Calculated properties

crystal  symmetry  functional  Debye temperature from elastic wave velocities [K]
KHSe  R3m, No. 160  HSE06  158.8
FeNb3Ti2  R-3m, No. 166  PBEsol  365.7
MgCs2C2O6  R-3m, No. 166  PBEsol  267.5
In3BAsSb3  R3m, No. 160  PBEsol  219.5
SiSe2  Cc, No. 9  PBEsol  209.4
MgZnSe2  I-42d  PET-OMAD-S (machine-learned potential)  245.8
ZnCuAuBa  R3m, No. 160  PBEsol  186.4
InSi3C3N  Pm  PET-OMat-S (machine-learned potential)  799.4
AlAuZnCa  Cmc21, No. 36  PBEsol  265.8
B2NP  Pmn21  MACE-MPA-0 (machine-learned potential)  876.4
AuCa2N  R3m, No. 160  PBEsol  277.3
Pt3Re  I4/mmm, No. 139  HISS  371.8
AlW2C2  Immm  PBEsol  477.3
InIr2Y2  Immm, No. 71  HSE06  238.9
Rb2GeF4Br2  I4/mmm  PBEsol  134.7
GaKSiS4  I-4, No. 82  PBEsol  266.6